First-principles data

TaO$_{2}$ (tantalum dioxide) [No. 141] by r2SCAN => interband ε2 (0.5 eV) 3.3, interband ε2 (0.75 eV) 1.1, interband ε2 (1 eV) 0.56, interband ε2 (1.25 eV) 0.35, interband ε2 (1.5 eV) 0.30, interband ε2 (2 eV) 1.5
Mg$_{2}$RhPd$_{2}$Zn$_{5}$ [No. 127] by r2SCAN => interband ε2 (0.5 eV) 77, interband ε2 (0.75 eV) 37, interband ε2 (1 eV) 20, interband ε2 (1.25 eV) 14, interband ε2 (1.5 eV) 14, interband ε2 (2 eV) 20
TiNi$_{2}$Ir [No. 123] by r2SCAN => interband ε2 (0.5 eV) 25, interband ε2 (0.75 eV) 29, interband ε2 (1 eV) 34, interband ε2 (1.25 eV) 37, interband ε2 (1.5 eV) 37, interband ε2 (2 eV) 58
Y$_{4}$PdZn$_{2}$Al [No. 166] by r2SCAN => interband ε2 (0.5 eV) 69, interband ε2 (0.75 eV) 32, interband ε2 (1 eV) 20, interband ε2 (1.25 eV) 15, interband ε2 (1.5 eV) 18, interband ε2 (2 eV) 16
Mn2Co4GaSi [R-3m] by r2SCAN => interband ε2 (0.5 eV) 66, interband ε2 (0.75 eV) 24, interband ε2 (1 eV) 16, interband ε2 (1.25 eV) 13, interband ε2 (1.5 eV) 13, interband ε2 (2 eV) 13
Sb$_{2}$Po$_{2}$S [No. 166] by r²SCAN+rVV10 => interband ε2 (0.5 eV) 5.0, interband ε2 (0.75 eV) 9.2, interband ε2 (1 eV) 18, interband ε2 (1.25 eV) 30, interband ε2 (1.5 eV) 47, interband ε2 (2 eV) 49
Ti$_{2}$Ni$_{2}$Sb [No. 127] by r2SCAN => interband ε2 (3 eV) 17, interband ε2 (5 eV) 9.2
La$_{2}$RhAu [No. 38] by r2SCAN => interband ε2 (0.5 eV) 74, interband ε2 (0.75 eV) 39, interband ε2 (1 eV) 27, interband ε2 (1.25 eV) 20, interband ε2 (1.5 eV) 20, interband ε2 (2 eV) 17